Formula & Symmetry & Functional & Mean Bader charge on titanium atoms [e] & Mean Bader charge on phosphorus atoms [e] \\
\hline
TiP$_{4}$ & No. 15 & DFT-r2SCAN & 1.46 & -0.36 \\